At the LC-ωPBE-D3(BJ)/SMD//B3LYP-D4 level, the aqueous cleavage of the Si-O bond of Si(OSiH3)2(CH3)-OSiH3 (a cluster model of a low-k organosilicate) by H2O2 (keeping its O-O bond) (explicit solvation by 3 further H2O, 1 mol dm⁻³ etchant, by an associative mechanism) (remark: this method missed its lab check; in ωB97M-V/SMD it lies below a neighboring minimum, so is no barrier from that side) shows a ΔG‡(TS1) relative to separated reactants (Si–O formation + 2 H transfers, 25 °C) of 108.5 kJ mol⁻¹ and a ΔG_TS2 (Si-O breaking + 2 H transfers, T = 25 °C, relative to the free reactants) of 105.9 kJ mol⁻¹.
At the r2SCAN-D4/SMD//B3LYP-D4 level, germanium–hydrogen bond scission in GeH3-H on reaction with OH⁻ under aqueous conditions (explicit solvation by 3 further H2O, 1 mol dm⁻³ etchant, by an associative mechanism) (remark: this method missed its lab check; in ωB97M-V/SMD it lies below a neighboring minimum, so is no barrier from that side) shows a Gibbs free energy of the first transition state (Ge-O bond formation) relative to the separated reactants at 25 °C of 104.6 kJ mol⁻¹.
According to ωB97M-V/C-PCM//B3LYP-D4, the reaction in water in which HO2⁻ oxidizes the Si-H bond of Si(GeH3)F2-H (a molecular model of SiGe) (extra explicit H2O: 3, etchant: 1 mol/L, reaction type: multistep oxidation) (remark: this method missed its lab check; no saddle was found, so a constrained structure stands in for it) has a Gibbs free energy of the first transition state (Si-O bond formation) relative to the separated reactants at 25 °C of 27.5 kJ mol⁻¹.
According to ωB97M-V/SMD//B3LYP-D4, the aqueous cleavage of the Si-O bond of SiH-O at a corner of the cage Si4O6, whose other corners bear H (a cluster model of hydrogen silsesquioxane) by H3PO4 (3 further explicit waters, etchant at 1 mol/L, associative path) (remark: this method missed its lab check; in ωB97M-V/SMD it lies below a neighboring minimum, so is no barrier from that side) has a Gibbs free energy of the first transition state (Si-O bond formation) relative to the separated reactants at 25 °C of 34.2 kJ mol⁻¹.
At the PBE0-D3(BJ)/SMD//B3LYP-D4 level, W-O cleavage by aqueous HO2⁻ (O-O bond preserved) in a WO2(OH)-OWO2OH cluster representing WO3 (3 additional explicit waters, etchant concentration 1 mol/L, via initial coordination of the entering group to the metal) (remark: this method missed its lab check; the vibrations don't confirm a saddle; includes the metal's uptake of water; the metal may hold too few waters; forms with a further bridge, which can be much lower, were left out) shows a Gibbs free energy of the first transition state (W-O bond formation) relative to the separated reactants at 25 °C of -83.9 kJ mol⁻¹.
At the LC-ωPBE-D3(BJ)/SMD//B3LYP-D4 level, Ge–Si bond oxidation in Ge(SiH3)F2-SiH3 (SiGe model cluster) by aqueous HO2⁻ (extra explicit H2O: 3, etchant: 1 mol/L, reaction type: multistep oxidation) (remark: this method missed its lab check; no saddle was found, so a constrained structure stands in for it) shows a Gibbs free energy of the first transition state (Ge-O bond formation) relative to the separated reactants at 25 °C of 23.5 kJ mol⁻¹.
At the ωB97M-V/SMD//B3LYP-D4 level, the aqueous cleavage of the Ge-Si bond of GeF3-SiH3 (a cluster model of SiGe) by F⁻ (3 further explicit waters, etchant at 1 mol/L, associative path) (remark: this method missed its lab check; no saddle was found, so a constrained structure stands in for it; in ωB97M-V/SMD it lies below a neighboring minimum, so is no barrier from that side) shows a Gibbs free energy of the first transition state (Ge-F bond formation) relative to the separated reactants at 25 °C of 34.0 kJ mol⁻¹.
According to r2SCAN-D4/SMD//B3LYP-D4, F⁻-promoted hydrolytic cleavage of the Si–N bond of SiF3-N(SiH3)2 (a cluster representing silicon nitride) in water (explicit solvation by 3 further H2O, 1 mol dm⁻³ etchant, by an associative mechanism) (remark: this method missed its lab check; no saddle was found, so a constrained structure stands in for it; in ωB97M-V/SMD it lies below a neighboring minimum, so is no barrier from that side) has a Gibbs free energy of the first transition state (Si-F bond formation) relative to the separated reactants at 25 °C of 23.4 kJ mol⁻¹.